DFT (r2SCAN) run on CsAsS2 [R-3m, no. 166] finished: mean electron effective mass = 0.23 electron masses
rVV10 run on MoTlOCl4 [C2] finished: mean electron effective mass = 1.28 electron masses
DFT (r2SCAN) run on CsKPbF6 [P312, no. 149] finished: mean electron effective mass = 1.34 electron masses
rVV10 run on Sc2Si4O11 [P-1] finished: mean electron effective mass = 1.04 electron masses
r2SCAN+rVV10 run on Ba3Hf2PbO9 [P-3m1, no. 164] (remark: doubtful) finished: mean electron effective mass = 0.65 electron masses
PBEsol+U run on Pb2HfSnO6 [Imm2, no. 44] finished: mean electron effective mass = 0.38 electron masses
DFT-PBEsol run on KTlAu4Nb2S8 [Pm, no. 6] finished: mean electron effective mass = 0.61 electron masses
DFT-PBEsol run on GaNbF6 [Fm-3m, no. 225] (remark: doubtful) finished: mean electron effective mass = 5.79 electron masses